First-principles data

Formula & Symmetry & Case & Theory & Remark & Result \\
\hline
bare rutile GeO$_{2}$(110) & - & ordered monolayer of the sulfonic acid C6H6O3S (R-SO3H → RSO3* + H*, R = phenyl, H* on a surface anion) & r²SCAN+rVV10 on rev-vdW-DF2 geometries & not checked against measurements; sensitive to the slab's thickness; a small difference, which magnifies errors; at one density or more, not every molecule is bonded to the surface; at one density or more, protons moved, so the layer isn't quite the equation's product & differential reaction energy per molecule from 3.74 to 4.20 molecules/nm² (negative = favorable) 0.8 eV \\
aqueous Zn–Se cleavage intermediate of Zn(OH)(H$_{2}$O)$_{2}$-SeH (cluster model for ZnSe) with HCl as the attacking reagent & - & 3 further explicit waters, etchant at 1 mol/L, its parts already together, a path on which the metal first binds the new group; at this point: with the bond whole and a new group other than water on the metal & ωB97M-V/SMD//B3LYP-D4 & - & Wiberg bond index of the Zn–Se bond to the leaving group 0.36; IAO partial charge of the central Zn 1.42 e; leaving-selenium IAO charge -0.76 e; new-bond Zn–Cl Wiberg index 0.24 \\
fluorinated monoclinic HfO2(-111), with 18.3 F per nm² & - & surface F atom (bonded to 2 Hf; 0.4 Å below the adsorbate-free surface's top heavy atom; one of 2 alike) beside adsorbed atomic O, coverage 0.76 per nm² & r²SCAN+rVV10 & the surface is metastable, as it has a lower form; a bond of the surface opens & smallest bonded F–Hf distance 2.02 Å; largest bond length d(F–Hf) 2.31 Å \\
α-cristobalite SiO$_{2}$(101) with an F coverage of 4.9 nm⁻² & - & etch step (*O)2SiF2 + Cl(g) → (*O)SiClF2 + *O• (Cl• breaking the Si-O back bond, from the Si side; once the site has reacted with 1 HF), 1.63 nm² surface cell & HSE06-D3(BJ)//r²SCAN+rVV10 with a CCSD(T) cluster correction & not checked against measurements; without the halogen atom's spin-orbit coupling & reactant adsorption energy before reaction (negative means binding) -0.12 eV; E(product) − E(separated reactants) 1.24 eV \\
titanium-doped germanium (Fd-3m) with a substitutional dopant concentration of 3.4×10²⁰ cm⁻³ (0.781 at.%) & - & periodic charge-neutral doping, pristine r2SCAN lattice constants, SOC not included, using the L-valley conduction band edge & HSE06 on r²SCAN geometries & this method missed its lab check; other states lie between the host-like edges; the band edge that is followed isn't the host's outermost in this method & calculated change in E$_{g}$ with doping (host-like valence edge to host-like conduction edge) 0.103 eV \\
amorphous In-Ga-Zn oxide (In:Ga:Zn = 5:1:6) & - & H atom (of a hydroxyl; nearest O at 0.968 and 2.08 Å; its O has Zn at 2.11 Å (which has 5 O), In at 2.15 Å (5 O)) at interstitial H (charge -1; as a hydroxyl; nearest metals In at 2.7 Å, Zn at 2.7 Å, Ga at 2.8 Å, Zn at 2.8 Å and Zn at 3.3 Å) & HSE06 on r²SCAN geometries & such values missed their lab check, which had only other elements; a learned potential made the glass; it may ionize in a larger cell; metals trap two of the electrons, and in HSE06 such forms are almost never as stable as charge +1 & ²H QCC (C_Q) 0.288 MHz; quadrupolar asymmetry 0.02 \\
clean Re(0001) single-crystal surface & - & ordered monolayer of the phosphonic acid C6H7O3P (R-PO(OH)2 → RPO3H* + ½ H2, R = phenyl), Γ = 4.36 molecules nm⁻², 2/cell & optB88-vdW on rev-vdW-DF2 geometries & not checked against measurements & SAM formation energy per molecule vs the unfunctionalized surface and gas-phase precursor (negative if exothermic) -2.82 eV \\
amorphous In-Ga-Zn-O (In:Ga:Zn = 3:1:1) & - & O atom (bonded to 1 In, 2 Ga and 1 Zn; 2.77 Å from the defect) at interstitial H (charge -1; as H on metal; nearest metals Zn at 1.6 Å, In at 2.0 Å, In at 2.7 Å, Ga at 3.1 Å and In at 3.4 Å) & HSE06 on r²SCAN geometries & such values missed their lab check; a learned potential made the glass; usually not the lowest form at this charge & ¹⁷O quadrupolar coupling constant C_Q 3.03 MHz \\
hydroxylated α-Al2O3(0001), with 15.3 bridging OH per nm² & - & band of the O-H stretch of weakly hydrogen-bonded OH bonded to two Al (the 2nd highest in wavenumber of 3 such; 2 modes per cell) at the reacting site after the step Ru(dmbd)(CO)3 → Ru(dmbd)(CO)2* + CO (dmbd = 2,3-dimethylbutadiene), 1.4 nm² cell & rev-vdW-DF2 & such values missed their lab check in r2SCAN+rVV10; the product may have lower forms & intensity-weighted centroid of the harmonic frequencies 3665 cm⁻¹ \\
(Y, W):HfO$_{2}$, antipolar orthorhombic Pbca, Y/(all cations) = 6.25%, W/(all cations) = 3.12% & - & fully relaxed, single Hf$_{29}$Y$_{2}$WO$_{64}$ SQS & r²SCAN+rVV10 & - & Bader charge of Y (average) 2.25 e; Bader charge of Hf (average) 2.73 e; Bader charge of W (average) 3.15 e; Bader charge of O (average) -1.36 e \\
reaction SiHCl$_{3}$* → SiHCl$_{2}$* + Cl* on Si-terminated IrSi(011) (axes b < a < c) precovered with 5.1 F per nm² & - & surface cell area 1.57 nm² & RPBE//rev-vdW-DF2 & the saddle has no imaginary mode on a rigid slab; the clean surface's value is doubtful; the saddle is mainly another motion than the bond's breaking; it binds differently on the clean surface & change in transition-state energy from the clean surface, with both energies relative to the gas 1.63 eV \\
Ni2Si & Pnma & Pd on Ni's site, the lowest of the inequivalent sites, rich limits set by the pure elements or spontaneous vacancies, ignoring other compounds & RPBE on r²SCAN geometries & not checked against measurements & defect formation energy of dissolved Pd, Ni-rich chemical potentials, bulk Pd reference 0.12 eV; defect formation energy of dissolved Pd, Si-rich chemical potentials, bulk Pd reference -0.65 eV \\